DFT results

Formula, System, Functional, Remark, Thermochemical threshold at 0 K [eV]
gas-phase electron-impact dissociative ionization GeFI3 + e⁻ → I⁺ + GeFI2 + 2e⁻, -, PBE0-D3(BJ)//ωB97X-D3(BJ), not checked against measurements, 12.76
gas-phase dissociative electron attachment e⁻ + Cu(OMe)2 → Cu(OMe)⁻ + OCH3, -, r²SCAN-D4//ωB97X-D3(BJ), not checked against measurements; the double hybrid and the other functionals disagree, 1.78
dissociative electron capture by HONO in the gas phase giving NO + OH⁻, parent molecule: nitrous acid, r²SCAN-D4//ωB97X-D3(BJ), not checked against measurements, 0.52
gas-phase electron-impact dissociative ionization AsOCl2 + e⁻ → O⁺ + AsCl2 + 2e⁻, -, r²SCAN-D4//ωB97X-D3(BJ), not checked against measurements, 17.19
O atom elimination from SiOCl2 upon gas-phase electron capture to leave the SiCl2⁻ anion, -, B2GP-PLYP-D3(BJ)//ωB97X-D3(BJ), not checked against measurements, 4.30
electron-attachment-induced OH loss from gas-phase YI2(OH) giving YI2⁻, -, CCSD(T)//ωB97X-D3(BJ), not checked against measurements, 3.85
the gas-phase dissociative electron attachment e⁻ + GeMe2Cl → GeMe2 + Cl⁻, -, ωB97M-V//ωB97X-D3(BJ), not checked against measurements; a structure keeps a stray imaginary mode, -0.48
the gas-phase ion-pair formation e⁻ + SiH3(NHtBu) → SiH2(NHtBu)⁺ + H⁻ + e⁻, -, CCSD(T)//ωB97X-D3(BJ), not checked against measurements, 9.29
the gas-phase dissociative ionization e⁻ + ZrF4(C2H4) → ZrF4⁺ + C2H4 + 2 e⁻, -, ωB97M-V//ωB97X-D3(BJ), not checked against measurements, 14.14
dissociation of an isolated MoH2F3 molecule into MoHF3 and H⁻ upon capture of a free electron, -, CCSD(T)//ωB97X-D3(BJ), not checked against measurements, 1.05
gas-phase dissociative ionization e⁻ + SeH(SiMe3) → Se(SiMe3)⁺ + H + 2 e⁻, -, PBE0-D3(BJ)//ωB97X-D3(BJ), not checked against measurements, 11.57
gas-phase dissociative electron attachment e⁻ + TaCl3(OMe) → TaCl3⁻ + OCH3, -, r²SCAN-D4//ωB97X-D3(BJ), not checked against measurements; a ground state's spin is unsure, 3.14
Ru(CO)4⁻ formation from gaseous Ru(CO)5 by electron-induced dipolar dissociation with loss of CO⁺, -, ωB97M-V//ωB97X-D3(BJ), not checked against measurements; far from the other functionals, 13.80
gas-phase dissociative ionization e⁻ + ScCp3 → ScCp2⁺ + Cp + 2 e⁻, -, PBE0-D3(BJ)//ωB97X-D3(BJ), not checked against measurements, 8.07
gas-phase dissociative electron attachment e⁻ + BMe2(OtBu) → BMe(OtBu)⁻ + CH3, -, r²SCAN-D4//ωB97X-D3(BJ), not checked against measurements, 3.96
dipolar dissociation (DD) channel e⁻ + WF5(SH) → F⁻ + [WF4(SH)]⁺ + e⁻ (gas phase), -, B2GP-PLYP-D3(BJ)//ωB97X-D3(BJ), not checked against measurements, 9.59
the gas-phase ion-pair formation e⁻ + Hf(O)H2 → Hf(O)H⁺ (rearranged) + H⁻ + e⁻, -, ωB97M-V//ωB97X-D3(BJ), not checked against measurements, 9.61
the gas-phase dissociative ionization e⁻ + NO3 → NO2⁺ + O + 2 e⁻, parent molecule: the neutral radical of the nitrato ligand, PBE0-D3(BJ)//ωB97X-D3(BJ), not checked against measurements, 11.91
the gas-phase dissociative ionization e⁻ + P(vinyl)3 → P(vinyl)2⁺ + C2H3 + 2 e⁻, -, PBE0-D3(BJ)//ωB97X-D3(BJ), not checked against measurements, 10.51
gas-phase dissociative ionization e⁻ + SiH2(NsBu2) → SiH(NsBu2) + H⁺ + 2 e⁻, -, r²SCAN-D4//ωB97X-D3(BJ), not checked against measurements, 15.95
gas-phase dissociative electron attachment e⁻ + Et2S → CH3CH2SCH2CH2⁻ (as loosely held pieces) + H, parent molecule: diethyl sulfide, PBE0-D3(BJ)//ωB97X-D3(BJ), not checked against measurements, 2.62
the gas-phase dissociative electron attachment e⁻ + SiBrI3 → SiBrI2⁻ + I, -, B2GP-PLYP-D3(BJ)//ωB97X-D3(BJ), not checked against measurements, -0.29
the gas-phase dissociative electron attachment e⁻ + AlCl2(OMe) → AlCl2 + OCH3⁻, -, B2GP-PLYP-D3(BJ)//ωB97X-D3(BJ), not checked against measurements, 3.35
gas-phase ion-pair formation e⁻ + Se(OH)(OMe) → Se(OH)⁻ + OCH3⁺ (rearranged) + e⁻, -, r²SCAN-D4//ωB97X-D3(BJ), not checked against measurements, 8.02